Calculated properties

Within DFT-r2SCAN, orthorhombic Eu4Ge4O11 [Cmm2] is found to have a 4p orbital population per Ge atom (occupied states) of 1.1, a Ge 4p-band center vs. EF (occupied states) of -6.66 eV, a 2p orbital population per O atom (occupied states) of 4.9 and an O 2p-band center vs. EF (occupied states) of -5.04 eV. Within DFT-r2SCAN, tetragonal CLaRu2Zn2 [P4/mmm] is found to have a 3d orbital population per Zn atom (occupied states) of 9.9, a Zn 3d-band center vs. EF (occupied states) of -7.27 eV, a 2p orbital population per C atom (occupied states) of 3.1 and a C 2p-band center vs. EF (occupied states) of -4.45 eV. monoclinic Co4Nb2Zn3 [C2/m] was studied in DFT-r2SCAN, where its 4d orbital population per Nb atom (occupied states) equals 4.7, its Nb 4d-band center vs. EF (occupied states) equals -3.03 eV, its 3d orbital population per Co atom (occupied states) equals 7.8, its Co 3d-band center vs. EF (occupied states) equals -2.75 eV, its 3d orbital population per Zn atom (occupied states) equals 9.9 and its Zn 3d-band center vs. EF (occupied states) equals -7.66 eV. Within DFT-r2SCAN, tetragonal LaMg6Sc [P4/mmm] is found to have a 5d orbital population per La atom (occupied states) of 3.4, a La 5d-band center vs. EF (occupied states) of -1.01 eV, a 4f orbital population per La atom (occupied states) of 0.1, a La 4f-band center vs. EF (occupied states) of -0.64 eV, a 3d orbital population per Sc atom (occupied states) of 2.1 and a Sc 3d-band center vs. EF (occupied states) of -0.79 eV. Within r²SCAN+rVV10, monoclinic CaCeNa2Se4 [P2/m] is found to have a 5d orbital population per Ce atom (occupied states) of 2.1, a 4f orbital population per Ce atom (occupied states) of 1.0, a barycentre of the filled part of the Ce 4f band referenced to the valence band edge Ev of -0.65 eV, a 4p orbital population per Se atom (occupied states) of 4.9 and a barycentre of the filled part of the Se 4p band referenced to the valence band edge Ev of -1.28 eV. orthorhombic GeSe2Sr [Pmn2_1] was studied in r²SCAN+rVV10, where its 4s orbital population per Ge atom (occupied states) equals 1.9, its barycentre of the filled part of the Ge 4s band referenced to the valence band edge Ev equals -6.60 eV, its 4p orbital population per Ge atom (occupied states) equals 1.9, its 4p orbital population per Se atom (occupied states) equals 4.9 and its barycentre of the filled part of the Se 4p band referenced to the valence band edge Ev equals -2.00 eV. Within r²SCAN+rVV10, monoclinic SrHPO3·H2O [P2_1/c] is found to have a 1s orbital population per H atom (occupied states) of 0.6, a barycentre of the filled part of the H 1s band referenced to the valence band edge Ev of -4.86 eV, a 3p orbital population per P atom (occupied states) of 1.4, a barycentre of the filled part of the P 3p band referenced to the valence band edge Ev of -4.79 eV, a 2p orbital population per O atom (occupied states) of 5.1 and a barycentre of the filled part of the O 2p band referenced to the valence band edge Ev of -2.37 eV. Within DFT-r2SCAN, Rh3In2Ga [Cmmm] is found to have a 4d orbital population per Rh atom (occupied states) of 8.5, a Rh 4d-band center vs. EF (occupied states) of -2.59 eV, a 5s orbital population per In atom (occupied states) of 0.9, an In 5s-band center vs. EF (occupied states) of -7.10 eV, a 5p orbital population per In atom (occupied states) of 2.0 and an In 5p-band center vs. EF (occupied states) of -4.33 eV. monoclinic C7H8ClNO [P2_1/c] was studied in r²SCAN+rVV10, where its 2p orbital population per N atom (occupied states) equals 3.4, its barycentre of the filled part of the N 2p band referenced to the valence band edge Ev equals -6.73 eV, its 3p orbital population per Cl atom (occupied states) equals 5.7 and its barycentre of the filled part of the Cl 3p band referenced to the valence band edge Ev equals -0.24 eV. monoclinic HfI2S2 [C2/m] was studied in r²SCAN+rVV10, where its 5d orbital population per Hf atom (occupied states) equals 2.8, its 3p orbital population per S atom (occupied states) equals 4.2, its barycentre of the filled part of the S 3p band referenced to the valence band edge Ev equals -3.23 eV, its 5p orbital population per I atom (occupied states) equals 5.2 and its barycentre of the filled part of the I 5p band referenced to the valence band edge Ev equals -1.87 eV. hexagonal CoGaNb [P-62m] was studied in DFT-r2SCAN, where its 4d orbital population per Nb atom (occupied states) equals 4.3, its Nb 4d-band center vs. EF (occupied states) equals -2.77 eV, its 3d orbital population per Co atom (occupied states) equals 7.8, its Co 3d-band center vs. EF (occupied states) equals -2.32 eV, its 4s orbital population per Ga atom (occupied states) equals 1.1 and its Ga 4s-band center vs. EF (occupied states) equals -7.54 eV. Within DFT-r2SCAN, tetragonal Ba2PdPt3Zn4 [P-4m2] is found to have a 5p orbital population per Ba atom (occupied states) of 6.0, a Ba 5p-band center vs. EF (occupied states) of -13.40 eV, a 4d orbital population per Pd atom (occupied states) of 9.6, a Pd 4d-band center vs. EF (occupied states) of -2.90 eV, a 5d orbital population per Pt atom (occupied states) of 9.4 and a Pt 5d-band center vs. EF (occupied states) of -2.97 eV. Within DFT-r2SCAN, CaY2O4 [Pnma] is found to have a 4d orbital population per Y atom (occupied states) of 1.2, a barycentre of the filled part of the Y 4d band referenced to the valence band edge Ev of -2.06 eV, a 2p orbital population per O atom (occupied states) of 5.0 and a barycentre of the filled part of the O 2p band referenced to the valence band edge Ev of -1.45 eV. Within r²SCAN+rVV10, Tl3Pu2HfSe6 [C2/m] is found to have a 5d orbital population per Hf atom (occupied states) of 2.6, a 4p orbital population per Se atom (occupied states) of 4.5 and a Se 4p-band center vs. EF (occupied states) of -3.79 eV. trigonal AgCl6RbSn [P-31c] was studied in r²SCAN+rVV10, where its 5p orbital population per Sn atom (occupied states) equals 1.7, its 3p orbital population per Cl atom (occupied states) equals 5.5 and its barycentre of the filled part of the Cl 3p band referenced to the valence band edge Ev equals -2.55 eV. Within r²SCAN+rVV10, monoclinic Rb3ScSe6U2 [C2/m] is found to have a 4p orbital population per Se atom (occupied states) of 4.8 and a barycentre of the filled part of the Se 4p band referenced to the valence band edge Ev of -3.41 eV. Y3RhIr2Sn3 [P-62m] was studied in DFT-r2SCAN, where its 4d orbital population per Y atom (occupied states) equals 2.1, its Y 4d-band center vs. EF (occupied states) equals -2.52 eV, its 4d orbital population per Rh atom (occupied states) equals 8.5, its Rh 4d-band center vs. EF (occupied states) equals -2.50 eV, its 5d orbital population per Ir atom (occupied states) equals 8.2 and its Ir 5d-band center vs. EF (occupied states) equals -2.32 eV. Within DFT-r2SCAN, monoclinic CoPt3 [C2/m] is found to have a 3d orbital population per Co atom (occupied states) of 7.6, a Co 3d-band center vs. EF (occupied states) of -2.62 eV, a 5d orbital population per Pt atom (occupied states) of 9.0 and a Pt 5d-band center vs. EF (occupied states) of -3.58 eV. Within DFT-r2SCAN, tetragonal AuCa5Ga4 [P4/mmm] is found to have a 5d orbital population per Au atom (occupied states) of 9.8, an Au 5d-band center vs. EF (occupied states) of -4.51 eV, a 4s orbital population per Ga atom (occupied states) of 1.6, a Ga 4s-band center vs. EF (occupied states) of -5.87 eV, a 4p orbital population per Ga atom (occupied states) of 2.7 and a Ga 4p-band center vs. EF (occupied states) of -1.49 eV. Within r²SCAN+rVV10, orthorhombic ordered Pb2AsS3I0.5Cl0.5 [Pmn2_1] is found to have a 3p orbital population per S atom (occupied states) of 4.5, a barycentre of the filled part of the S 3p band referenced to the valence band edge Ev of -2.30 eV, a 5p orbital population per I atom (occupied states) of 5.3, a barycentre of the filled part of the I 5p band referenced to the valence band edge Ev of -1.79 eV, a 3p orbital population per Cl atom (occupied states) of 5.5 and a barycentre of the filled part of the Cl 3p band referenced to the valence band edge Ev of -2.49 eV. tetragonal Mn3NiPd12 [P4/mmm] was studied in DFT-r2SCAN, where its 3d orbital population per Mn atom (occupied states) equals 5.4, its Mn 3d-band center vs. EF (occupied states) equals -2.91 eV, its 3d orbital population per Ni atom (occupied states) equals 8.7, its Ni 3d-band center vs. EF (occupied states) equals -1.95 eV, its 4d orbital population per Pd atom (occupied states) equals 9.3 and its Pd 4d-band center vs. EF (occupied states) equals -2.75 eV. orthorhombic Al2BiLaO6 [Imm2] was studied in DFT-r2SCAN, where its 5d orbital population per La atom (occupied states) equals 1.1, its barycentre of the filled part of the La 5d band referenced to the valence band edge Ev equals -2.78 eV, its 4f orbital population per La atom (occupied states) equals 0.2, its barycentre of the filled part of the La 4f band referenced to the valence band edge Ev equals -1.75 eV, its 6s orbital population per Bi atom (occupied states) equals 1.7 and its barycentre of the filled part of the Bi 6s band referenced to the valence band edge Ev equals -8.01 eV. Within DFT-r2SCAN, orthorhombic Hf5In6Zr [Cmmm] is found to have a 5d orbital population per Hf atom (occupied states) of 3.1, a Hf 5d-band center vs. EF (occupied states) of -1.78 eV, a 4d orbital population per Zr atom (occupied states) of 3.2, a Zr 4d-band center vs. EF (occupied states) of -1.64 eV, a 5s orbital population per In atom (occupied states) of 1.0 and an In 5s-band center vs. EF (occupied states) of -6.35 eV. orthorhombic AlZnZr3 [Cmcm] was studied in DFT-r2SCAN, where its 4d orbital population per Zr atom (occupied states) equals 3.2, its Zr 4d-band center vs. EF (occupied states) equals -1.65 eV, its 3d orbital population per Zn atom (occupied states) equals 9.9, its Zn 3d-band center vs. EF (occupied states) equals -7.34 eV, its 3p orbital population per Al atom (occupied states) equals 2.6 and its Al 3p-band center vs. EF (occupied states) equals -2.36 eV. trigonal BaGa2In2Mg [P-3m1] was studied in DFT-r2SCAN, where its 5p orbital population per Ba atom (occupied states) equals 5.9, its Ba 5p-band center vs. EF (occupied states) equals -13.85 eV, its 5s orbital population per In atom (occupied states) equals 1.2, its In 5s-band center vs. EF (occupied states) equals -5.51 eV, its 5p orbital population per In atom (occupied states) equals 2.4 and its In 5p-band center vs. EF (occupied states) equals -2.99 eV. monoclinic FeHC5O4 [C2/m] was studied in DFT-r2SCAN, where its 2p orbital population per O atom (occupied states) equals 4.7 and its O 2p-band center vs. EF (occupied states) equals -6.05 eV. tetragonal Ag3La4Ni [P4/mmm] was studied in DFT-r2SCAN, where its 5d orbital population per La atom (occupied states) equals 2.3, its La 5d-band center vs. EF (occupied states) equals -1.78 eV, its 4f orbital population per La atom (occupied states) equals 0.2, its La 4f-band center vs. EF (occupied states) equals -1.43 eV, its 3d orbital population per Ni atom (occupied states) equals 8.8 and its Ni 3d-band center vs. EF (occupied states) equals -1.69 eV. orthorhombic Al11Nb4Ti9 [Cmmm] was studied in DFT-r2SCAN, where its 3d orbital population per Ti atom (occupied states) equals 3.0, its Ti 3d-band center vs. EF (occupied states) equals -1.49 eV, its 4d orbital population per Nb atom (occupied states) equals 4.4, its Nb 4d-band center vs. EF (occupied states) equals -2.07 eV, its 3p orbital population per Al atom (occupied states) equals 2.4 and its Al 3p-band center vs. EF (occupied states) equals -3.10 eV. Within DFT-r2SCAN, tetragonal AlSn4Sr2Zn3 [P-4m2] is found to have a 3d orbital population per Zn atom (occupied states) of 10, a Zn 3d-band center vs. EF (occupied states) of -7.97 eV, a 3p orbital population per Al atom (occupied states) of 2.2, an Al 3p-band center vs. EF (occupied states) of -4.30 eV, a 5s orbital population per Sn atom (occupied states) of 1.6 and a Sn 5s-band center vs. EF (occupied states) of -7.76 eV. cubic AgCd3F12Rb4 [Im-3m] was studied in DFT-r2SCAN, where its 4p orbital population per Rb atom (occupied states) equals 6.0, its barycentre of the filled part of the Rb 4p band referenced to the valence band edge Ev equals -9.23 eV, its 4d orbital population per Ag atom (occupied states) equals 9.3, its barycentre of the filled part of the Ag 4d band referenced to the valence band edge Ev equals -2.81 eV, its 4d orbital population per Cd atom (occupied states) equals 9.9 and its barycentre of the filled part of the Cd 4d band referenced to the valence band edge Ev equals -6.35 eV. Within DFT-r2SCAN, Ti5Re4Ga [P4/mmm] is found to have a 3d orbital population per Ti atom (occupied states) of 2.9, a Ti 3d-band center vs. EF (occupied states) of -1.87 eV, a 5d orbital population per Re atom (occupied states) of 6.1, a Re 5d-band center vs. EF (occupied states) of -2.10 eV, a 4s orbital population per Ga atom (occupied states) of 1.2 and a Ga 4s-band center vs. EF (occupied states) of -6.91 eV. monoclinic Ba2Fe2LiN3 [C2/c] was studied in DFT-r2SCAN, where its 5p orbital population per Ba atom (occupied states) equals 5.9, its barycentre of the filled part of the Ba 5p band referenced to the valence band edge Ev equals -13.40 eV, its 3d orbital population per Fe atom (occupied states) equals 6.4, its barycentre of the filled part of the Fe 3d band referenced to the valence band edge Ev equals -3.15 eV, its 2p orbital population per N atom (occupied states) equals 4.5 and its barycentre of the filled part of the N 2p band referenced to the valence band edge Ev equals -3.53 eV.